According to harmonic transition-state theory on RPBE//rev-vdW-DF2, the reaction CCHCHC(O)CCHCHC* → CCHCHCCO* + CHCHC* on Pt(111) has a log10 of the rate constant of the forward reaction in s⁻¹ at 200 °C of 3.8, a log10 of the rate constant of the forward reaction in s⁻¹ at 300 °C of 5.6, a log10 of the rate constant of the forward reaction in s⁻¹ at 400 °C of 7.0 and a common logarithm of the rate constant of the back reaction in s⁻¹ per site, at 300 °C and unit coverages of 1.4.
At the harmonic transition-state theory on RPBE//rev-vdW-DF2 level, Al(CH3)3Br* + ZrBr3* → Al(CH3)2Br* + Zr(CH3)Br3* over Al-terminated ZrAl3(110) in the D0_23 structure (remark: the saddle is only one stage's, and another may be higher; DFT didn't follow the whole path) shows a log10(k_f/s⁻¹) at 200 °C, per site at unit coverages of 6.3, a log10(k_f/s⁻¹) at 300 °C, per site at unit coverages of 7.1, a log10(k_f/s⁻¹) at 400 °C, per site at unit coverages of 7.7 and a common logarithm of the rate constant of the back reaction in s⁻¹ per site, at 300 °C and unit coverages of 4.4.
At the harmonic transition-state theory on r2SCAN+rVV10//rev-vdW-DF2 level, the elementary step MoCl5* + Al* ⟶ MoCl4* + AlCl* on Al-precovered Mo(321) at 5.4 Al per nm² (in-plane cell area 1.11 nm²) (remark: the same calculation in rev-vdW-DF2 missed its lab check on clean surfaces' barriers; it may split as it lands; may be too fast, as any rise to the separated fragments isn't counted) shows a log10(k_f/s⁻¹) at 200 °C, per site at unit coverages of 10.9, a log10(k_f/s⁻¹) at 300 °C, per site at unit coverages of 11.3 and a log10(k_f/s⁻¹) at 400 °C, per site at unit coverages of 11.6.
At the harmonic transition-state theory on optB88-vdW//rev-vdW-DF2 level, the reaction Ru(Me-amd)2(CO)2* → Ru(CH3NC(CH3)NCH2)(Me-amd)(CO)2* + H* on Al-terminated RuAl(100) precovered with 22.3 Ru per nm² (1.61 nm² cell, Me-amd: N,N'-dimethylacetamidinate) (remark: the same calculation in rev-vdW-DF2 missed its lab check on clean surfaces' barriers; an adsorbed state may be short-lived; the search may have missed a lower arrangement of the layer; may be too fast, as any rise to the separated fragments isn't counted) shows a log10 of the rate constant of the forward reaction in s⁻¹ at 200 °C of 9.0, a log10 of the rate constant of the forward reaction in s⁻¹ at 300 °C of 9.8 and a log10 of the rate constant of the forward reaction in s⁻¹ at 400 °C of 10.3.
According to harmonic transition-state theory on RPBE//rev-vdW-DF2, the reaction AlH(CH3)2* → AlH(CH3)* + CH3* on Al-terminated θ-CuAl2(001) precovered with 3.8 (Cp) per nm² (in-plane cell area 1.83 nm²) (remark: the surface itself rearranges; an adsorbed state may be short-lived; the barrier may be far too high, as the path may not begin at the reactant's lowest pose; the saddle has no imaginary mode on a rigid slab; the layer rearranges into a higher form than its reference, and a lower one may exist; the search may have missed a lower arrangement of the layer) has a log10 of the rate constant of the forward reaction in s⁻¹ at 200 °C of -11.0, a log10 of the rate constant of the forward reaction in s⁻¹ at 300 °C of -7.3, a log10 of the rate constant of the forward reaction in s⁻¹ at 400 °C of -4.7 and a common logarithm of the rate constant of the back reaction in s⁻¹ per site, at 300 °C and unit coverages of 8.1.
At the harmonic transition-state theory on r2SCAN+rVV10//rev-vdW-DF2 level, SiH2(CH3)2* dissociation to SiH(CH3)2* + H* at the (0001) surface of cobalt (remark: the same calculation in rev-vdW-DF2 missed its lab check on barriers; it probably has a faster way to split; no saddle was found on the path; further bonds break past the saddle) shows a log10 of the rate constant of the forward reaction in s⁻¹ at 200 °C of 12.9, a log10 of the rate constant of the forward reaction in s⁻¹ at 300 °C of 13.0, a log10 of the rate constant of the forward reaction in s⁻¹ at 400 °C of 13.1, a common logarithm of the rate constant of the back reaction in s⁻¹ per site, at 300 °C and unit coverages of -1.7 and a log10 of the reactive uptake coefficient per gas-surface collision at T = 300 °C of 0.0.
At the harmonic transition-state theory on RPBE//rev-vdW-DF2 level, the reaction Ir(C2H4)2(Cp)* → Ir(C2H4)(Cp)* + C2H4* on Ir(111) precovered with 5.6 CO per nm² (in-plane cell area 1.61 nm²) (remark: DFT didn't follow the whole path; may be too fast, as any rise to the separated fragments isn't counted; the reactant is unbound in this method, so this means little) shows a log10 of the rate constant of the forward reaction in s⁻¹ at 200 °C of -16.3, a log10 of the rate constant of the forward reaction in s⁻¹ at 300 °C of -11.4 and a log10 of the rate constant of the forward reaction in s⁻¹ at 400 °C of -8.0.
According to harmonic transition-state theory on r2SCAN+rVV10//rev-vdW-DF2, N(CH3)2 loss from Al(CH2CHCH2)(N(CH3)2)* to give Al(CH2CHCH2)* + N(CH3)2* on NiAl(100) (Al-terminated) (remark: the same calculation in rev-vdW-DF2 missed its lab check on barriers) has a log10 of the rate constant of the forward reaction in s⁻¹ at 200 °C of 2.7, a log10 of the rate constant of the forward reaction in s⁻¹ at 300 °C of 4.5, a log10 of the rate constant of the forward reaction in s⁻¹ at 400 °C of 5.7 and a common logarithm of the rate constant of the back reaction in s⁻¹ per site, at 300 °C and unit coverages of 3.8.
At the harmonic transition-state theory on r2SCAN+rVV10//rev-vdW-DF2 level, cleavage of fluorine from surface-bound AlHF2, with AlHF and F both staying adsorbed, on Ni2Al3(10-11) terminated by aluminum (remark: the same calculation in rev-vdW-DF2 missed its lab check on barriers) shows a log10 of the rate constant of the forward reaction in s⁻¹ at 200 °C of 6.6, a log10 of the rate constant of the forward reaction in s⁻¹ at 300 °C of 7.8, a log10 of the rate constant of the forward reaction in s⁻¹ at 400 °C of 8.6, a common logarithm of the rate constant of the back reaction in s⁻¹ per site, at 300 °C and unit coverages of 9.2 and a log10 of the reactive uptake coefficient per gas-surface collision at T = 300 °C of 0.0.
According to harmonic transition-state theory on rev-vdW-DF2, the surface reaction Ta(CH3O)5* → Ta(CH3O)4* + CH3O* on the N termination of ε-phase TaN(10-11) (remark: this method missed its lab check on barriers) has a log10 of the rate constant of the forward reaction in s⁻¹ at 200 °C of 8.1, a log10 of the rate constant of the forward reaction in s⁻¹ at 300 °C of 8.9, a log10 of the rate constant of the forward reaction in s⁻¹ at 400 °C of 9.5, a common logarithm of the rate constant of the back reaction in s⁻¹ per site, at 300 °C and unit coverages of -2.7 and a log10 of the reactive uptake coefficient per gas-surface collision at T = 300 °C of 0.0.
According to harmonic transition-state theory on r2SCAN+rVV10//rev-vdW-DF2, the reaction Rh(acac)(CO)2* → Rh(acac)(CO)* + CO* on Rh(211) precovered with 7.9 NH per nm² (1.78 nm² cell, acac: acetylacetonate) (remark: the same calculation in rev-vdW-DF2 missed its lab check on clean surfaces' barriers; the barrier may be too high, as the path starts above the reactants' lowest state; the layer rearranges into a higher form than its reference, and a lower one may exist; the slab's lower magnetic state isn't used; may be too fast, as any rise to the separated fragments isn't counted) has a log10 of the rate constant of the forward reaction in s⁻¹ at 200 °C of 9.7, a log10 of the rate constant of the forward reaction in s⁻¹ at 300 °C of 10.3, a log10 of the rate constant of the forward reaction in s⁻¹ at 400 °C of 10.7 and a log10 γ (reaction probability per gas-phase collision with the surface, no blocking by the layer, 300 °C) of 0.0.
At the harmonic transition-state theory on optB88-vdW//rev-vdW-DF2 level, the reaction NiCp(NO)* → Ni(cyclo[CCHCHCHCH])(NO)* + H* on Ni/Si-terminated NiSi(111) precovered with 7.8 Ni per nm² (in-plane cell area 1.16 nm²) (remark: the same calculation in rev-vdW-DF2 missed its lab check on clean surfaces' barriers; may be too fast, as any rise to the separated fragments isn't counted) shows a log10 of the rate constant of the forward reaction in s⁻¹ at 200 °C of 5.0, a log10 of the rate constant of the forward reaction in s⁻¹ at 300 °C of 6.3, a log10 of the rate constant of the forward reaction in s⁻¹ at 400 °C of 7.2 and a log10 of the reactive uptake coefficient per gas-surface collision at T = 300 °C of 0.0.